Simulation summary

1. intermetallic NbCu2Al (P63/mmc): GGA-PBEsol electronic density of states near the Fermi level (within about 0.2 eV) 0.315 states/eV per atom
2. HfMo2CrN4 (hafnium molybdenum chromium nitride) (P-6m2), P-6m2 ordering, 14% unlike pairs: r2SCAN meta-GGA electronic density of states near the Fermi level (within about 0.4 eV) 0.330 states/eV per atom, degree of spin polarisation around EF 12.88 %, highest spin magnetic moment among all atomic sites 2.352 Bohr magnetons
3. Zr4CoNi3Ge4 (I-42m): PET-OMat-S (machine-learned potential) cell volume per atom 16.0 Å^3/atom
4. intermetallic RhCu2Al4 (Cmmm): DFT-LDA formation energy -0.51 eV/atom
5. AgAu3Hg4S4 (silver gold mercury sulfide) (P-1), under biaxial strain of +3% in the (100) plane, other dimensions fixed: HSE06 hybrid DFT computed minimum direct energy gap 1.956 eV, total energy per atom referenced to zero strain 6.933 meV per atom, half-trace of the in-plane stress tensor (compression negative) 1.259 GPa
6. HfMoS3Te (P3m1), on the lattice of HfZrS3Te: DFT-LDA (remark: doubtful: the average over energy may be far from the value at the Fermi level itself, and can even change the other way) electronic density of states near the Fermi level (within about 0.2 eV) 0.593 states/eV per atom
7. intermetallic V8Al (Immm): SevenNet-0 (machine-learned potential) shear modulus (VRH average) 17.63 GPa, Young's modulus (Voigt–Reuss–Hill average) 51.11 GPa, elastic modulus C11 227.4 GPa, elastic modulus C12 138.2 GPa, elastic modulus C13 131.8 GPa, elastic modulus C33 246.1 GPa
8. half-Heusler TiCoAs (F-43m): PET-OMat-S (machine-learned potential) (remark: without LO-TO splitting) highest Γ-point phonon frequency 274 1/cm
9. MnNi2Al3 (P4/mmm): SevenNet-l3i5 (machine-learned potential) (remark: not the ground state) frequency of the lowest Γ-point optical mode (negative values denote imaginary frequencies) 119.6 1/cm
10. intermetallic Mg3Y3PtCu2 (P-62m), pressurized to 4 GPa: MS2 electronic density of states near the Fermi level (within about 0.2 eV) 0.980 states/eV per atom
11. BaSrNH (P63mc), in the BaCaNH lattice: GGA-PBEsol computed energy band gap 1.18 eV
12. Nb5Mo3 (P4/mmm): GGA-PBEsol (remark: doubtful: it relaxed to a cell whose proportions differ from the given one's by over 8%) incompressibility 217 GPa
13. B1 beryllium monoxide: revTPSS hole effective mass (harmonic mean over directions) 0.958 m₀
14. intermetallic Ta2W2Co (I4/mmm), in the Ta2W2Ru lattice: r²SCAN+rVV10 electronic density of states near the Fermi level (within about 0.2 eV) 0.470 states/eV per atom, degree of spin polarisation around EF 45.95 %, highest spin magnetic moment among all atomic sites 1.711 Bohr magnetons
15. In2Ga2PSb3 (P3m1), under biaxial strain of -2.4% in the (0001) plane, other dimensions fixed: optPBE-vdW total energy per atom referenced to zero strain 11.67 meV per atom, half-trace of the in-plane stress tensor (compression negative) -2.565 GPa
16. TiWCo5RuAl4 (Pmmm): PBEsol+DMFT highest long-lived on-site d-electron moment in the paramagnetic (PM) phase 0.361 Bohr magnetons, max. d-shell μ_inst 1.586 Bohr magnetons, quasiparticle mass enhancement 1/Z 1.525